First-principles data

Q: What does DFT (r2SCAN) give for the (21-30) surface of Hf6PtBi2 in P-62m?
A: The E_surf is 1.6 J m⁻².